When In2O3-doped SnO2 glass (15.6 mol% In2O3) is calculated with r2SCAN+rVV10 (remark: a learned potential made the glass; this method failed its lab check; its conductivities tend to be low), the Allen-Feldman thermal conductivity at room temperature is 0.831 W m-1 K-1 and the coefficient of thermal diffusivity at room temperature is 0.334 mm²/s.
We ran r2SCAN+rVV10 on Te73Sb14Ge13 glass (remark: a learned potential made the glass; this method failed its lab check; its conductivities tend to be low) and found that its Allen-Feldman thermal conductivity at room temperature is 0.152 W m-1 K-1 and its coefficient of thermal diffusivity at room temperature is 0.130 mm²/s.
When SiO2-GeO2-CaO glass (molar ratio 82:10:8) is calculated with r2SCAN+rVV10 (remark: a learned potential made the glass; the cells have voids; this method failed its lab check; its conductivities tend to be low), the Allen-Feldman thermal conductivity at room temperature is 0.856 W m-1 K-1 and the coefficient of thermal diffusivity at room temperature is 0.499 mm²/s.
When SnO2-Ga2O3-ZnO glass (molar ratio 83.4:7:9.6) is calculated with r2SCAN+rVV10 (remark: a learned potential made the glass; this method failed its lab check; its conductivities tend to be low), the Allen-Feldman thermal conductivity at room temperature is 0.823 W m-1 K-1 and the coefficient of thermal diffusivity at room temperature is 0.329 mm²/s.
When HfO2-WO3 glass (molar ratio 83:17) is calculated with r2SCAN+rVV10 (remark: a learned potential made the glass; this method failed its lab check; its conductivities tend to be low), the Allen-Feldman thermal conductivity at room temperature is 0.703 W m-1 K-1 and the coefficient of thermal diffusivity at room temperature is 0.302 mm²/s.
When HfO2-TiO2 glass (molar ratio 64:36) is calculated with r2SCAN+rVV10 (remark: a learned potential made the glass; this method failed its lab check; its conductivities tend to be low), the Allen-Feldman thermal conductivity at room temperature is 0.867 W m-1 K-1 and the coefficient of thermal diffusivity at room temperature is 0.335 mm²/s.
We ran r2SCAN+rVV10 on amorphous La53Al31Ti16 oxide (remark: a learned potential made the glass; this method failed its lab check; its conductivities tend to be low) and found that its Allen-Feldman thermal conductivity at room temperature is 0.748 W m-1 K-1 and its coefficient of thermal diffusivity at room temperature is 0.343 mm²/s.
We ran r2SCAN+rVV10 on Ga2O3–SnO2–In2O3–ZnO glass (25 mol% Ga2O3, 33.3 mol% SnO2, 13.9 mol% In2O3, 27.8 mol% ZnO) (remark: a learned potential made the glass; this method failed its lab check; its conductivities tend to be low) and found that its Allen-Feldman thermal conductivity at room temperature is 0.795 W m-1 K-1 and its coefficient of thermal diffusivity at room temperature is 0.315 mm²/s.
When ZnO–SnO2–Al2O3 glass (70.5 mol% ZnO, 25.9 mol% SnO2, 3.6 mol% Al2O3) is calculated with r2SCAN+rVV10 (remark: a learned potential made the glass; this method failed its lab check; its conductivities tend to be low), the Allen-Feldman thermal conductivity at room temperature is 0.795 W m-1 K-1 and the coefficient of thermal diffusivity at room temperature is 0.297 mm²/s.
When amorphous Ga29Sb18Se29S24 is calculated with r2SCAN+rVV10 (remark: a learned potential made the glass; this method failed its lab check; its conductivities tend to be low), the Allen-Feldman thermal conductivity at room temperature is 0.206 W m-1 K-1 and the coefficient of thermal diffusivity at room temperature is 0.140 mm²/s.
We ran r2SCAN+rVV10 on amorphous Zn78In14Sn8 oxide (remark: a learned potential made the glass; this method failed its lab check; its conductivities tend to be low) and found that its Allen-Feldman thermal conductivity at room temperature is 0.779 W m-1 K-1 and its coefficient of thermal diffusivity at room temperature is 0.291 mm²/s.
When H34Si66 glass (density 2.067 g/cm³) is calculated with r2SCAN+rVV10 (remark: a learned potential made the glass; this method failed its lab check; its conductivities tend to be low), the Allen-Feldman thermal conductivity at room temperature is 0.527 W m-1 K-1 and the coefficient of thermal diffusivity at room temperature is 0.299 mm²/s.
We ran r2SCAN+rVV10 on amorphous Hf51La49 oxide (remark: a learned potential made the glass; this method failed its lab check; its conductivities tend to be low) and found that its Allen-Feldman thermal conductivity at room temperature is 0.763 W m-1 K-1 and its coefficient of thermal diffusivity at room temperature is 0.333 mm²/s.
We ran r2SCAN+rVV10 on C58H12N14Si16 glass (density 2.920 g/cm³) (remark: a learned potential made the glass; the glass is under strong stress; the alloy has partly unmixed; this method failed its lab check; its conductivities tend to be low) and found that its Allen-Feldman thermal conductivity at room temperature is 1.45 W m-1 K-1 and its coefficient of thermal diffusivity at room temperature is 0.686 mm²/s.
We ran r2SCAN+rVV10 on ZnO–WO3–Ga2O3 glass (70.3 mol% ZnO, 21.6 mol% WO3, 8.1 mol% Ga2O3) (remark: a learned potential made the glass; this method failed its lab check; its conductivities tend to be low) and found that its Allen-Feldman thermal conductivity at room temperature is 0.615 W m-1 K-1 and its coefficient of thermal diffusivity at room temperature is 0.253 mm²/s.
We ran r2SCAN+rVV10 on SiO2-Al2O3 glass (molar ratio 91.9:8.1) (remark: a learned potential made the glass; this method failed its lab check; its conductivities tend to be low) and found that its Allen-Feldman thermal conductivity at room temperature is 0.950 W m-1 K-1 and its coefficient of thermal diffusivity at room temperature is 0.547 mm²/s.
We ran r2SCAN+rVV10 on amorphous Ge22Sb5Te49Se24 (remark: a learned potential made the glass; this method failed its lab check; its conductivities tend to be low) and found that its Allen-Feldman thermal conductivity at room temperature is 0.123 W m-1 K-1 and its coefficient of thermal diffusivity at room temperature is 0.104 mm²/s.
We ran r2SCAN+rVV10 on SnO2–Al2O3–In2O3 glass (81 mol% SnO2, 10.7 mol% Al2O3, 8.3 mol% In2O3) (remark: a learned potential made the glass; this method failed its lab check; its conductivities tend to be low) and found that its Allen-Feldman thermal conductivity at room temperature is 0.805 W m-1 K-1 and its coefficient of thermal diffusivity at room temperature is 0.326 mm²/s.
We ran r2SCAN+rVV10 on Y2O3–HfO2–ZrO2–SiO2 glass (37.9 mol% Y2O3, 27.6 mol% HfO2, 27.6 mol% ZrO2, 6.9 mol% SiO2) (remark: a learned potential made the glass; this method failed its lab check; its conductivities tend to be low) and found that its Allen-Feldman thermal conductivity at room temperature is 0.885 W m-1 K-1 and its coefficient of thermal diffusivity at room temperature is 0.370 mm²/s.
We ran r2SCAN+rVV10 on SiO2–Al2O3–CaO glass (69.8 mol% SiO2, 18.3 mol% Al2O3, 11.8 mol% CaO) (remark: a learned potential made the glass; this method failed its lab check; its conductivities tend to be low) and found that its Allen-Feldman thermal conductivity at room temperature is 0.878 W m-1 K-1 and its coefficient of thermal diffusivity at room temperature is 0.481 mm²/s.
We ran r2SCAN+rVV10 on Se56As44 glass (remark: a learned potential made the glass; this method failed its lab check; its conductivities tend to be low) and found that its Allen-Feldman thermal conductivity at room temperature is 0.154 W m-1 K-1 and its coefficient of thermal diffusivity at room temperature is 0.114 mm²/s.
When ZnO-GeO2 glass (molar ratio 79:21) is calculated with r2SCAN+rVV10 (remark: a learned potential made the glass; this method failed its lab check; its conductivities tend to be low), the Allen-Feldman thermal conductivity at room temperature is 0.716 W m-1 K-1 and the coefficient of thermal diffusivity at room temperature is 0.275 mm²/s.
We ran r2SCAN+rVV10 on Nb2O5-Ga2O3-TiO2 glass (molar ratio 72.9:14:13.1) (remark: a learned potential made the glass; the cells have voids; this method failed its lab check; its conductivities tend to be low) and found that its Allen-Feldman thermal conductivity at room temperature is 0.773 W m-1 K-1 and its coefficient of thermal diffusivity at room temperature is 0.361 mm²/s.
We ran r2SCAN+rVV10 on C46H8Si46 glass (density 2.660 g/cm³) (remark: a learned potential made the glass; this method failed its lab check; its conductivities tend to be low) and found that its Allen-Feldman thermal conductivity at room temperature is 1.33 W m-1 K-1 and its coefficient of thermal diffusivity at room temperature is 0.646 mm²/s.